Computed values

Task: estimate the MACE-MPA-0 (machine-learned potential) result for MgYAuGa in F-43m (+2% uniaxial strain along [110], other dimensions held).
Answer: softest optical mode frequency at q = 0 (negative if unstable) 70.10 1/cm

Q: What does LDA give for SiGe4C in P3m1 (at 3 GPa)?
A: The softest optical mode frequency at q = 0 (negative if unstable) is 65.27 1/cm.

Task: estimate the LDA result for FePdAl2 in P4/mmm.
Answer: softest optical mode frequency at q = 0 (negative if unstable) 149.9 1/cm

Q: What does PET-OMAD-S (machine-learned potential) give for PtBiTe in Pmn2_1 (+1.6% uniaxial strain along [001])?
A: The softest optical mode frequency at q = 0 (negative if unstable) is 45.55 1/cm.

Q: What does PET-OMAD-S (machine-learned potential) give for Ba3Al2MoO9 in P-3m1 (at 4 GPa)?
A: The softest optical mode frequency at q = 0 (negative if unstable) is 116.8 1/cm.

Task: estimate the PBEsol result for NbNi3 in Pm-3n.
Answer: softest optical mode frequency at q = 0 (negative if unstable) 80.12 1/cm

Task: estimate the rev-vdW-DF2 result for GeSiC3 in R-3m.
Answer: softest optical mode frequency at q = 0 (negative if unstable) 111.8 1/cm

Task: estimate the PBEsol result for Li2InAlSeS3 in P1 (+0.8% biaxial strain in the (001) plane).
Answer: softest optical mode frequency at q = 0 (negative if unstable) 83.49 1/cm

Q: What does r2SCAN give for InAl2P2As in I-4m2 (-2.4% uniaxial strain along [110])?
A: The softest optical mode frequency at q = 0 (negative if unstable) is 82.16 1/cm, the orientation-averaged phonon thermal conductivity at 300 K is 31.33 W/mK, the lattice contribution to the thermal conductivity normal to the c axis at 300 K is 36.35 W/mK and the average lattice thermal conductivity of the isotopically pure crystal at 300 K is 31.42 W/mK.

Q: What does PBEsol give for BaZrS3 in Cmmm?
A: The softest optical mode frequency at q = 0 (negative if unstable) is 34.56 1/cm.

Task: estimate the HSE06 result for alpha-ThSi2-type LaGe2 in I41/amd.
Answer: softest optical mode frequency at q = 0 (negative if unstable) 64.27 1/cm

Task: estimate the PET-OMAD-S (machine-learned potential) result for InAlSe3 in R32.
Answer: softest optical mode frequency at q = 0 (negative if unstable) 62.39 1/cm

Task: estimate the PBEsol result for In6AlP7 in I-4m2.
Answer: softest optical mode frequency at q = 0 (negative if unstable) 43.23 1/cm

Task: estimate the PET-OMat-S (machine-learned potential) result for LiCuTe in F-43m.
Answer: softest optical mode frequency at q = 0 (negative if unstable) 102.2 1/cm

Task: estimate the MACE-MPA-0 (machine-learned potential) result for LuIr2Al3 in P6/mmm.
Answer: softest optical mode frequency at q = 0 (negative if unstable) 24.78 1/cm

Task: estimate the r2SCAN result for NaBaSF in P4/nmm.
Answer: softest optical mode frequency at q = 0 (negative if unstable) 71.58 1/cm, average ε∞ 3.445, directionally averaged long-wavelength refractive index 1.856 and birefringence (ne − no) -0.065

Q: What does HSE06+D3(BJ) give for 1T-TaS2 in P-3m1 (+2.4% uniaxial strain along [11-20])?
A: The softest optical mode frequency at q = 0 (negative if unstable) is 233.4 1/cm.

Q: What does LDA give for chalcopyrite AgGaS2 (+3% biaxial strain in the (110) plane)?
A: The softest optical mode frequency at q = 0 (negative if unstable) is 39.97 1/cm.

Task: estimate the PBEsol result for Ta2NbMo5 in C2/m.
Answer: softest optical mode frequency at q = 0 (negative if unstable) 137.0 1/cm, λ 0.268 and electron mean free path (EMFP) at 300 K 17.14 nm

Q: What does r2SCAN give for ZnIn2SiO6 in R-3?
A: The softest optical mode frequency at q = 0 (negative if unstable) is 109.7 1/cm, the orientation-averaged phonon thermal conductivity at 300 K is 3.591 W/mK, the lattice contribution to the thermal conductivity normal to the c axis at 300 K is 3.458 W/mK, the lattice thermal conductivity parallel to c (300 K) is 3.856 W/mK and the average lattice thermal conductivity of the isotopically pure crystal at 300 K is 3.599 W/mK.

Task: estimate the rVV10 result for AgBrCl in P2_1/m.
Answer: softest optical mode frequency at q = 0 (negative if unstable) 29.84 1/cm

Task: estimate the MACE-MPA-0 (machine-learned potential) result for Cu3Au-type ZrPt3 (-0.75% biaxial strain in the (001) plane).
Answer: softest optical mode frequency at q = 0 (negative if unstable) 110.0 1/cm

Task: estimate the SevenNet-l3i5+D3(BJ) (machine-learned potential) result for AcCuSeO6 in P312 (on the lattice of AcCuTeO6).
Answer: softest optical mode frequency at q = 0 (negative if unstable) 88.51 1/cm

Q: What does PBEsol give for InSbO3 in R3m?
A: The softest optical mode frequency at q = 0 (negative if unstable) is 124.1 1/cm, the average ε∞ is 4.493, the directionally averaged long-wavelength refractive index is 2.120 and the birefringence (ne − no) is -0.079.

Q: What does r²SCAN+rVV10 give for Sn2PtSe6 in P-31m (-0.75% biaxial strain in the (0001) plane)?
A: The softest optical mode frequency at q = 0 (negative if unstable) is 55.15 1/cm.

Q: What does HSE06+D3(BJ) give for kawazulite (Bi2Te2Se)?
A: The softest optical mode frequency at q = 0 (negative if unstable) is 42.18 1/cm.

Q: What does GAM give for Na4AuBr3 in Cmmm?
A: The softest optical mode frequency at q = 0 (negative if unstable) is 34.31 1/cm, the average ε∞ is 3.294 and the directionally averaged long-wavelength refractive index is 1.815.

Q: What does PBEsol give for Zr3PdPt2Zn3In3 in Imm2?
A: The softest optical mode frequency at q = 0 (negative if unstable) is 34.70 1/cm.

Task: estimate the PBEsol result for In3AlAs3Sb in Pmm2 (at 0.5 GPa).
Answer: softest optical mode frequency at q = 0 (negative if unstable) 37.81 1/cm

Task: estimate the SevenNet-0 (machine-learned potential) result for Zr2N2Se in P6_3/mmc (at 4 GPa).
Answer: softest optical mode frequency at q = 0 (negative if unstable) 57.47 1/cm

Task: estimate the PBEsol result for Nb2W2CN3 in P3m1.
Answer: softest optical mode frequency at q = 0 (negative if unstable) 106.5 1/cm, 300 K lattice-scattering resistivity in the basal plane 10.59 micro-ohm cm, e-ph resistivity at 300 K (I ∥ c) 75.91 micro-ohm cm, λ 0.370 and electron mean free path (EMFP) at 300 K 8.950 nm

Q: What does r2SCAN give for TiIrCu in Cmcm?
A: The softest optical mode frequency at q = 0 (negative if unstable) is 18.75 1/cm.